Calculated properties

barium-doped ZrO$_{2}$, monoclinic P21/c polymorph, 3.12% cation-site substitution, 1.56% of O sites vacant as compensation, clamped to the polar phase's (001) plane at +1% biaxial strain, in its own lowest orientation, one quasi-random Zr31BaO63 cell by PBEsol (remark: not checked against measurements) → shortest edge of the pseudocubic cell 5.103 Å, middle edge of the pseudocubic cell 5.256 Å, longest edge of the pseudocubic cell 5.329 Å
c-In$_{2}$O$_{3}$, nitrogen incorporated on the oxygen sublattice paired with an indium vacancy, charge +4, C1 symmetry, local vibrational mode: the 2nd highest of 6 found about its light atoms by PBEsol at r2SCAN's lattice (remark: its lab check passed, but had no case like this; further local modes may be missing) → harmonic wavenumber 1290 cm-1